According to r²SCAN+rVV10, a wurtzite Al$_{0.67}$Sc$_{0.33}$N(0001) thin-film capacitor with its top and bottom Pt(111) electrodes shorted together (single-domain ordered-alloy slab with 8 cation planes, minority cations forming zigzag chains, fcc platinum strained to fit the slab, atomically abrupt interfaces) (remark: not checked against measurements) has an out-of-plane polarization in the film's middle as a share of the bulk's of 102 %.
According to rev-vdW-DF2, Ti(C6H6) adsorbed on Si-terminated C54-TiSi2(111) precovered with 17.6 Si per nm² (1.82 nm² cell) (remark: this method missed its lab check on clean surfaces; the surface itself rearranges; the layer rearranges into a lower form than its reference; an adsorbed state may be short-lived; the layer is metastable; the clean surface's cell may differ in width) has a change in adsorption energy from the clean surface (positive if weaker) of 0.11 eV.